First-principles data

crystal & case & theory & lowest optical phonon at the zone centre (negative if imaginary) [cm⁻¹] \\
\hline
tetragonal barium metatitanate & biaxial ε_∥ = +1.5%, (100) plane & SevenNet-0 (machine-learned potential) & -185.8 \\